Task: estimate the hybrid DFT (HSE06) result for neutral interstitial In (In_{i}) in Ag5ZnIn in P4/mmm, tetragonal (28-atom simulation cell).
Answer: mean density of states in a window of roughly ±0.4 eV centred on E_F 0.254 states/eV per atom

Task: estimate the DFT (PBEsol) result for a BaPd2SnSb(100) slab in P4/nmm, tetragonal (slab thickness = 7.0 Å).
Answer: E_vac − E_F 3.61 eV

Task: estimate the SevenNet-l3i5 (machine-learned potential) result for Ag7AuSn in Imm2, orthorhombic.
Answer: volume 18.7 A^3/atom

Task: estimate the PET-OMAD-S (machine-learned potential) result for the (10-11) surface of WRh3 in P63/mmc (15.9 Å film).
Answer: specific surface energy 2.92 J/m²

Q: What does r2SCAN+rVV10 give for a neutral vacancy on the N sublattice (VN) in Ga3BNP3 in Amm2, orthorhombic (48-atom simulation cell)?
A: The calculated largest spacing between adjacent energy levels near the Fermi level is 0.389 eV and the calculated E_gap (HOMO-LUMO) is 0.000 eV.

Q: What does DFT (PBEsol) give for a P-for-Si substitution (PSi) (site 3 of 7) in ordered Sn0.125Si0.875C in R3m, rhombohedral (with 4.76% phosphorus)?
A: The calculated largest spacing between adjacent energy levels near the Fermi level is 0.349 eV and the calculated E_gap (HOMO-LUMO) is 0.000 eV.

Task: estimate the BEEF-vdW result for HfSnTe2 in P4mm, tetragonal.
Answer: volume 27.7 A^3/atom

Q: What does hybrid DFT (HSE06) give for the (10-10) surface of La3CoAl3Sn2 in P-62m (6.4 Å film) (remark: doubtful)?
A: The mean density of states in a window of roughly ±0.2 eV centred on E_F is 0.500 states/eV per atom.

Task: estimate the MGGAC result for a MoCo3Si5(11-20) slab in P3m1, trigonal (slab thickness = 3.8 Å).
Answer: mean density of states in a window of roughly ±0.2 eV centred on E_F 0.513 states/eV per atom

Task: estimate the mBEEF result for HfNbCSn in P-3m1.
Answer: mean density of states in a window of roughly ±0.4 eV centred on E_F 0.375 states/eV per atom

Q: What does GW (G₀W₀@r2SCAN) give for ordered In0.6Al0.4Sb in Cm, monoclinic?
A: The calculated largest spacing between adjacent energy levels near the Fermi level is 1.102 eV and the calculated E_gap (HOMO-LUMO) is 1.102 eV.

Q: What does DFT (PBEsol) give for Sc2GaF9 in P-3m1?
A: The relative permittivity ε_r (electronic contribution, averaged over directions) is 2.221, the directionally averaged long-wavelength refractive index is 1.490 and the birefringence (n_e − n_o) is 0.001.